Be2 Mg5 S8 Zn1 (space group C2) | HSE06 | mean Zn–neighbor distance (4 nearest neighbors): 2.362 Å | mean Mg–neighbor distance (4 nearest neighbors): 2.440 Å